Cs2TaClBr5 (I4mm) by DFT (LDA) → density of states within about 0.4 eV of the Fermi level 0.766 states/eV per atom
TiAl3, (111) film, about 9 Å thick, with Rh for the outermost Al by DFT (LDA) → work function 4.64 eV
Sc4As3Te (P63/mmc, No. 194), Bi substitutional on As (site 1 of 2), x_Bi = 4.17% by HSE03 → density of states within about 0.4 eV of the Fermi level 0.257 states/eV per atom
Mn3Co (Fm-3m, No. 225), (110) surface, 6.0 Å thick film by DFT-PBEsol (remark: doubtful) → density of states within about 0.2 eV of the Fermi level 0.934 states/eV per atom, spin polarisation near the Fermi level 5.96 %, largest spin moment on one atom 3.026 μB
Y2Pt10AlGa3 (Amm2) by SOGGA11 (remark: doubtful: it includes the strain energy of another functional's geometry) → energy of mixing from YPt5Al2 and YPt5Ga2 in the I4/mmm structure 0.871 meV/atom
Sn4SeTe3 (Cmmm), Br substituting for Se, 1 in 4 by DFT-PBEsol → substitution energy 0.11 eV
Nb2AlC MAX phase (P63/mmc), Y substituting for Nb, 1 in 16 by mBEEF → density of states within about 0.4 eV of the Fermi level 0.353 states/eV per atom
Hf3P (I-4, No. 82), (110) surface, 15.0 Å thick film by optB88-vdW → density of states within about 0.2 eV of the Fermi level 0.803 states/eV per atom
Sr2H3NO6 (P-62m, No. 189), Ba substitutional on Sr, 1/4 substitution by PET-OMat-S (machine-learned potential) → substitution energy 0.29 eV
HMnCl3 (P-1, No. 2) by DFT (LDA) (remark: not the ground state; doubtful) → hole mass (harmonic mean over directions) 1.458 m_e
Al2TaNbO8 (C2), neutral Ta-on-Al antisite (site 1 of 2), 24-atom cell by DSH (remark: doubtful: the moment doesn't fit the electron count, so bands are partly filled on this k-mesh) → theoretical widest gap near the Fermi level 2.975 eV, theoretical gap between filled and empty levels 0.000 eV, net spin moment of the cell 1 μB, largest spin moment on one atom 0.817 μB
TiV2WN2 (Imm2, No. 44), (010) surface, 8.4 Å thick film by DFT-PBEsol → surface energy 2.26 J/m²
Ti3Si2Ge4 (C2, No. 5) by DFT (LDA) (remark: doubtful: it includes the strain energy of another functional's geometry) → energy of mixing from TiSi2 and TiGe2 in the P6222 structure 16.60 meV/atom
KAgRuF6 (P312, No. 149), neutral He interstitial defect, supercell of 27 atoms by hybrid DFT (HSE06) → net spin moment of the cell 6 μB
ordered SrS0.8Se0.2 (C2/m, No. 12), (100) surface, 12.3 Å thick film by HSEsol → theoretical smallest direct gap 1.678 eV
chromium antimony triselenide (Pnma, No. 62), Ti substitutional on Cr, 1/8 substitution by DFT (r2SCAN) → lattice constant a 9.360 Å, lattice constant b 3.826 Å, lattice constant c 13.67 Å, mean distance from the doped site to its 6 nearest neighbours 2.625 Å, change in volume per atom 0.918 %
Rh3Sn (Pm-3m, No. 221) by PET-OMAD-S (machine-learned potential) → volume 14.9 Å³ per atom
La3N2S (P-3m1, No. 164), neutral C interstitial defect, supercell of 24 atoms by SCAN+rVV10 → density of states within about 0.4 eV of the Fermi level 0.217 states/eV per atom
PdNb2Te6 (C2/m, No. 12), 2D sheet, 1 layer thick by r²SCAN+D3(BJ)-ATM → formation energy -0.39 eV per atom
BaMg2Au (R3m, No. 160), (11-20) surface, 7.2 Å thick film by DFT (r2SCAN) → surface energy 0.60 J/m²
eta2-AlCu, Sn substitutional on Cu (site 3 of 3), 1/15 substitution by r²SCAN+SOC → density of states within about 0.4 eV of the Fermi level 0.232 states/eV per atom
Sc4As3Se (Pm-3m, No. 221) by DFT-PBEsol → volume 19.7 Å³ per atom
Bi2Se3O10 (C2/c, No. 15), Zn substitutional on Se (4-fold site), 1/6 substitution by hybrid DFT (HSE06) → theoretical widest gap near the Fermi level 2.878 eV, theoretical gap between filled and empty levels 0.792 eV
TiRuSi (Pnma), neutral Li interstitial, 24-atom cell by rMS-RPBEl (remark: doubtful: the average over energy may be far from the value at the Fermi level itself, and can even change the other way) → density of states within about 0.4 eV of the Fermi level 0.448 states/eV per atom